DFT results

amorphous SiO2 with 1.4 free OH per nm², etch step (*O)Si(OH)3 + H2O(g) + H2O(g) → *OH + H2O(g) + Si(OH)4(g) (H2O breaking the last Si-O back bond, with a second H2O as the proton's relay; once the site has reacted with 2 H2O), at the Si that starts bonded to O at 1.62, O at 1.63, O at 1.63 and O at 1.64 Å, whose 1.64 Å bond breaks, 1.45 nm² cell by rev-vdW-DF2//r2SCAN+rVV10 (remark: not checked against measurements; one patch of a glass that a learned potential made; one site of one small amorphous model; the surface is metastable, as it has a lower form) → co-adsorption energy of the two reactant molecules (negative if bound) -2.18 eV, relative energy of the separated products (separated reactants = 0) 0.85 eV, reaction energy ΔE at the most favourable site found (isolated reactants to isolated products) 0.72 eV, reaction energy ΔEr (free reactants to adsorbed products, desorption excluded) -0.78 eV, desorption energy E_des of both gas-phase products 1.62 eV
rutile SnO2 [P42/mnm], Mg on Sn's site, net spin 2 μB at charge 0 and 1 μB at charge -1 by DD-r2SCAN (remark: such values missed their lab check) → emission linewidth at 0 K for electron capture by the 0 charge state 0.55 eV
2H-AlN, Hf-Hf pair (Hf_{Al}–Hf_{Al}), charge +1, spin 1/2, about Cs symmetry, nucleus: Al with 4 N at 1.85 to 1.90 Å, 3.24 Å from the atom with the most spin by DD-PBE0 on HSE06 geometries (remark: the isotropic part lacks core polarization) → ²⁷Al isotropic hyperfine coupling constant 13.3 MHz, ²⁷Al anisotropic hyperfine constant b (A∥ = a + 2b) 0.95 MHz
zinc-blende GaAs, Ga-S pair (Ga_{As}–S_{As}), charge 0, Cs symmetry, atom: the defect's S, with 4 Ga as neighbours by r²SCAN (remark: a nearby empty level may soften the modes too much) → largest eigenvalue of the on-site force-constant matrix (all other atoms held fixed) 7.58 eV/Å², on-site force constant along the intermediate principal axis (all other atoms fixed) 6.63 eV/Å², on-site force constant along the softest direction (all other atoms fixed) 5.77 eV/Å²
MoO2F2(ads) on Al-precovered Mo(110) with an Al areal density of 14.3 × 10^14 cm⁻², 1.12 nm² cell by optB88-vdW//rev-vdW-DF2 (remark: the same calculation in rev-vdW-DF2 missed its lab check on clean surfaces; an adsorbed state may be short-lived; it may split as it lands) → E_ads (negative if bound) -3.51 eV, adsorption energy difference from the bare surface (positive if weaker) 0.57 eV
MgO [Fm-3m], Sc on Mg's site next to Sc on Mg's site, in its lowest form at each charge by r²SCAN (remark: the supercell may bias an open shell's anisotropy; not checked against measurements) → lowest (most negative or least positive) strain derivative of the formation energy among defect orientations, (001) biaxial tension, q = 0 -162 meV/%, largest (most positive or least negative) strain derivative of the formation energy among defect orientations, (001) biaxial tension, q = 0 -154 meV/%, minimum ∂E_form/∂ε over orientations, uniaxial tension along [110] with lateral relaxation, charge state 0 -114 meV/%, strain sensitivity of the defect formation energy under [110] uniaxial tensile stress, signed maximum over orientations (q = 0) -32 meV/%
layered hexagonal BeO alloyed with Zn (4.17% of the cation sublattice), flat layers imposed, stress-free, one quasi-random Be46Zn2O48 cell by GGA-PBEsol (remark: the same calculation in HSE06 missed its lab check) → calculated bandgap (counting any defect levels) 5.48 eV
In-Ga-Zn oxide (amorphous, 3:2:1 metal atomic ratio), metal with a share of the trapped electrons at an O vacancy (charge 0) by LAK ΔSCF on r2SCAN geometries (remark: not checked against measurements; a learned potential made the glass) → mean Zn 2p core-level binding-energy shift over 5 Zn sites (relative to the Zn mean in the defect-free film) 0.10 eV, min. ΔBE(Zn 2p) (5 Zn sites, vs. mean Zn BE of the defect-free film) -0.23 eV, ΔBE(Zn 2p) relative to the Zn mean in the defect-free film (max of 5 Zn sites) 0.41 eV, dispersion (1 s.d.) of zinc 2p core-level shifts among the 5 such sites occupied by zinc 0.26 eV
vapor-phase conversion of TaH3Br2 and SiH4 into TaH4Br and SiH3Br by exchange of ligands by ωB97M-V//ωB97X-D3(BJ) (remark: not checked against measurements) → 298 K reaction enthalpy 115.1 kJ mol⁻¹, Gibbs free energy of reaction at 100 °C and 1 bar 108.0 kJ mol⁻¹, Gibbs free energy of reaction at 200 °C and 1 bar 105.6 kJ mol⁻¹, Gibbs free energy of reaction at 300 °C and 1 bar 103.1 kJ mol⁻¹, Gibbs free energy of reaction at 400 °C and 1 bar 100.4 kJ mol⁻¹
wurtzite Al0.67Sc0.33N(0001) thin-film capacitor with its top and bottom Pt(111) electrodes shorted together, 8 cation planes thick, ordered alloy with zigzag chains of the rarer cation, fcc Pt strained to fit the film, abrupt single-domain model, with Hf in place of all the outermost cations at its top interface, polarized toward the top interface, at the interface that the polarization points toward by r2SCAN+rVV10 (remark: not checked against measurements) → areal density of contacts between hafnium in the film and platinum in the electrode 43.4 per nm², shortest distance from a film hafnium atom to an electrode platinum atom 2.54 Å, average Hf(film)–Pt(electrode) contact distance 3.01 Å
SiHCl3* → SiCl3* + H* on Si-terminated C54-TiSi2(111) with preadsorbed C6H6 at 1.7 nm⁻², 1.82 nm² cell by RPBE//rev-vdW-DF2 (remark: an adsorbed state may be short-lived; no saddle, as the path falls straight to the products; the reactant is unbound in this method, so this means little) → energy of the highest point on the proposed path relative to the adsorbed reactant 0.22 eV
Si substituting for Cu at the coincidence interface of Al-terminated θ-CuAl2(001) with Ti(0001), one solute atom per 1.08 nm², matched at 3:15 surface cells, rotated by 15°, Ti strained by 0.1% and -3.6% by GGA-PBEsol (remark: the same calculation in r2SCAN missed its lab check; an idealized interface, with no sites tried inside the Ti; the partner has distorted; the interface was relaxed in a higher electronic state; the conductor would break within itself first; the fracture surfaces are metastable) → effect of solute on work of separation, per solute atom, Rice-Wang (positive = cohesion-enhancing, negative = embrittling), Ti-side fracture surface carrying the solute 0.70 eV
TiC [Fm-3m], Ti migration by the vacancy mechanism, self-diffusion by r²SCAN → relaxation volume Ω_rel of the lowest-energy state -1.0 Å³, relaxation volume ΔV_rel at the transition state 4.2 Å³
adsorbed SiHCl3 on bare Cu(100), coverage 0.99 per nm², reacted: split into SiHCl2 (on Cu) and Cl (on Cu), 1 Si-Cl bond opened by rev-vdW-DF2 (remark: the same calculation in r2SCAN+rVV10 missed its lab check; other products may be lower) → adsorption energy of the reacted state relative to the gas-phase molecule (negative if exothermic) -1.31 eV
vapor-phase conversion of WH(O)Cl3 and AlH3 into WH2(O)Cl2 and AlH2Cl by exchange of ligands by ωB97X-D3(BJ) → length of the reacting W–Cl bond in the first reactant 2.27 Å, Mayer bond order (MBO) of the reactive W–Cl bond in the first reactant 1.13, first reactant's Hirshfeld charge on tungsten 0.64 e, reacting Al-H bond distance in reactant 2 1.59 Å, Mayer bond order (MBO) of the reactive Al–H bond in the second reactant 0.95, Hirshfeld (stockholder) charge of aluminum in the second reactant 0.49 e
GeH4 adsorbed on Ge(100)-(2×1), with one OH and one H on each dimer, and every OH on the same side of the row, coverage 0.78 per nm², intact by r2SCAN+rVV10 → surface preparation energy (distortion to the adsorption geometry) 0.02 eV, E_def(adsorbate) 0.00 eV, adsorbate-surface interaction energy relative to the deformed fragments -0.31 eV, nonlocal dispersion component of E_ads -0.17 eV, change in zero-point energy upon adsorption 0.04 eV, ω_max of the adsorbate (harmonic) 2183 cm-1
amorphous indium-gallium oxide (1:2 In:Ga), O atom (bonded to 2 In and 1 Ga at 1.78 to 2.22 Å), defect-free, quenched sample 8 by HSE06 on r2SCAN geometries (remark: such values missed their lab check; a learned potential made the glass) → C_Q (e²qQ/h) of ¹⁷O 5.88 MHz
NH-terminated TiN(111) (1 ML of NH on the sites of the next N layer), Ta atom (in C8H24N4Ta; bonded to 4 N, and to N of the surface) of the adsorbed product of the step N-H* + Ta(NMe2)5 → N-Ta(NMe2)4* + HNMe2, coverage 1.08 per nm² by r2SCAN ΔSCF on r2SCAN+rVV10 geometries (remark: not checked against measurements; an idealized termination; the product may have lower forms; less sure for a transition metal in a compound) → core-level Ta 4f7/2 binding-energy shift (relative to Ta bonded to 5 N in gaseous Ta(NMe2)5, after adding the adsorbate-free surface's work function) -2.01 eV, initial-state part of the Ta 4f7/2 shift (relative to Ta bonded to 5 N in gaseous Ta(NMe2)5, after adding the adsorbate-free surface's work function) -0.18 eV, final-state (screening) part of the Ta 4f7/2 shift (relative to Ta bonded to 5 N in gaseous Ta(NMe2)5, after adding the adsorbate-free surface's work function) -1.83 eV
amorphous indium-zinc oxide (2:1 In:Zn), Zn atom (bonded to 3 O; to 4 O without the defect; 1.82 Å from the defect) at an O vacancy (charge 0; the missing O was bonded to 3 In and 1 Zn; nearest metals In at 1.6 Å, Zn at 1.8 Å, In at 2.0 Å, In at 2.9 Å and In at 3.7 Å) by r²SCAN (remark: not checked against measurements; a learned potential made the glass; includes a lasting rearrangement of the glass; with the core hole its sign may differ) → initial-state Zn 1s core-level binding energy shift relative to the Zn average in the defect-free film 0.38 eV, defect-induced initial-state shift in the Zn 1s binding energy of the same atom 0.52 eV
NbAl3 [I4/mmm, #139], Cl interstitial defect (Cl_{i}), most stable site, Cl next to 5 Al and 1 Nb by r²SCAN (remark: rough, from a coarse k-mesh) → Ω_rel 25.4 Å³
hydroxylated monoclinic ZrO2(-111), with 4.5 bridging OH per nm², reaction O-H* + Si2Cl6 → O-Si(SiCl3)Cl2* + HCl (first ligand exchange; SiCl3 = trichlorosilyl), 1.33 nm² cell by r2SCAN+rVV10 (remark: includes a rearrangement of the surface) → zero-point energy correction to the adsorption energy before reaction 0.02 eV
reaction Si3H8* → SiH3SiH2* + SiH3* on Ni-terminated δ-Ni2Si(100) (axes b < a < c) precovered with 2.9 CH2CHCH2 per nm², 1.05 nm² cell by RPBE//rev-vdW-DF2 (remark: the layer rearranges into a higher form than its reference, and a lower one may exist; an adsorbate has partly split; it may split as it lands) → ETS − EIS, with the adsorbed reactant as initial state 0.72 eV
sapphire (Al2O3), Ge-Zr pair (Ge_{Al}–Zr_{Al}), in its lowest form at each charge by DD-r2SCAN (remark: not checked against measurements) → transition level ε(−/2−) measured from the VBM 8.21 eV, pressure coefficient of the energy separation from the VBM up to the (-1/-2) level 30 meV/GPa, linear pressure coefficient of E_CBM − ε(-1/-2) 21 meV/GPa
splitting of adsorbed TaCl5 into adsorbed TaCl4 and one chlorine adatom on Si-terminated TaSi2(10-12) with silicon predeposited at an areal density of 11.8 atoms/nm², 1.53 nm² cell by r2SCAN+rVV10//rev-vdW-DF2 (remark: the same calculation in rev-vdW-DF2 missed its lab check on clean surfaces' barriers; a ligand has nearly left the adsorbed molecule) → ETS − EIS, with the adsorbed reactant as initial state 0.02 eV
amorphous indium-zinc oxide (1:2 In:Zn), O atom (bonded to 1 In and 2 Zn; 3.83 Å from the defect) at interstitial H (charge +1; as a hydroxyl; nearest metals Zn at 2.5 Å, Zn at 2.5 Å, Zn at 2.7 Å, Zn at 2.7 Å and In at 2.8 Å) by r²SCAN (remark: not checked against measurements; a learned potential made the glass; without the cell's charged background, about 0.2 eV higher per unit of positive charge; with the core hole its sign may differ) → initial-state O 1s core-level binding energy shift relative to the O average in the defect-free film -0.23 eV, defect-induced initial-state shift in the O 1s binding energy of the same atom 0.07 eV
MoP [P-6m2, #187], vacancy-mediated migration of Zn, on P's site, paired with a vacancy of P by r²SCAN (remark: this method missed its lab check) → Ea for diffusion at constant cv 1.96 eV
4H-SiC [P63mc], Cl on C's site next to Ga on Si's site, 4H polytype, charge 0, Cs symmetry by RPBE at r2SCAN's lattice → average distance between the defect Cl and its 2 neighbouring Si atoms in a supercell of 96 lattice sites sampled at a single k-point 2.276 Å
alpha-Ga2O3, F interstitial defect (F_{i}), charge -1 by HSE06 (partly with r2SCAN force constants) + T-matrix (remark: not checked against measurements; the defect's scattering is probably a little low; a charged defect's resonance can depend on the cell's size) → lowest resonance frequency of phonon scattering from scattering phase shifts, sharp and broad resonances alike 4.1 THz
phenylamine adsorbed on an unpassivated rhenium (0001) surface, coverage 0.95 per nm², intact by rev-vdW-DF2 → d_min(C_ads-Re_surf) 2.22 Å
In-Ga-Zn oxide (amorphous, 5:1:6 metal atomic ratio), In atom (bonded to 5 O; 2.30 Å from the defect) at an O vacancy holding one H (charge +1; as H on metal; the missing O was bonded to 1 In and 2 Zn; nearest metals Zn at 1.9 Å, Zn at 2.0 Å, In at 2.3 Å, Zn at 2.8 Å and Zn at 3.1 Å) by LAK on r2SCAN geometries (remark: such values missed their lab check, which had only other elements; a learned potential made the glass; includes a lasting rearrangement of the glass) → QCC C_Q for In-115 294 MHz
InGaZnO4 [P2/m, #10], Ga-W pair (Ga_{Zn}–W_{In}), with its cations ordered, on the In site with 6 O neighbours at a mean 2.19 Å, net spin 1 μB at charge +3 and 2 μB at charge +2 by HSE (remark: the pair isn't bound at some charges; from an extrapolated curve; such values missed their lab check) → structural relaxation energy of the q = +2 state from the atomic positions of the q = +3 state 0.94 eV, SHR in charge state +2, from the geometry of charge state +3 21
Pd(001)/P4mm-PbZr0.5Ti0.5O3(001)/Pd(001) junction in short circuit, 16 cation planes thick, ending in (Zr,Ti)O2 below and PbO above, ordered alloy, fcc Pd strained to fit the film, single domain, polarized away from the top interface by PBEsol on r2SCAN+rVV10 geometries (remark: not checked against measurements; an interface reacted) → out-of-plane electric field Ez inside the film (negative if antiparallel to P) -3.7 MV/cm